First-principles data

At the r2SCAN level, a Zn atom (bonded to 4 O; 3.63 Å from the defect) at an O vacancy holding one H (charge +1; as H on metal; the missing O was bonded to 4 Zn; nearest metals Zn at 2.0 Å, Zn at 2.0 Å, Zn at 2.9 Å, Zn at 2.9 Å and Zn at 3.3 Å) in amorphous phase of In-Ga-Zn-O with 1:3:6 cation stoichiometry (remark: such values missed their lab check; a learned potential made the glass) shows a C_Q(⁶⁷Zn) of -24.4 MHz and a η_Q of 0.72.
At the harmonic transition-state theory on r2SCAN+rVV10//rev-vdW-DF2 level, the reaction Al(CH3)2Cl2* + ZrCl3* → Zr(CH3)Cl3* + Al(CH3)Cl2* on Al-terminated D023-ZrAl3(110) (remark: the same calculation in rev-vdW-DF2 missed its lab check on barriers; the saddle is only one stage's, and another may be higher; DFT didn't follow the whole path) shows a log10(k_f/s⁻¹) at 200 °C, per site at unit coverages of 5.3, a log10(k_f/s⁻¹) at 300 °C, per site at unit coverages of 6.5, a log10(k_f/s⁻¹) at 400 °C, per site at unit coverages of 7.3 and a log10 of the reverse reaction rate per site in s⁻¹ at unit coverages and 300 °C of -1.5.